Calculated properties

We ran ωB97M-V//PBE0-D3(BJ) on the gas-phase reaction SiH3Et → SiH4 + C2H4 (remark: not checked against measurements) and found that its enthalpy of activation at 298 K (one step) is 329.9 kJ mol⁻¹, its G_TS − G_reactants at 298 K and 1 bar, single step is 334 kJ mol⁻¹, its G_TS − G_reactants at 500 K and 1 bar, single step is 337 kJ mol⁻¹ and its G_TS − G_reactants at 700 K and 1 bar, single step is 340 kJ mol⁻¹.

When the gas-phase reaction SeHEt → SeH2 + C2H4 is calculated with PBE0-D3(BJ) (remark: not checked against measurements), the enthalpy of activation at 298 K (one step) is 248.2 kJ mol⁻¹ and the single-step entropy of activation, ΔS‡, at 298 K and 1 bar is -6 J/(mol K).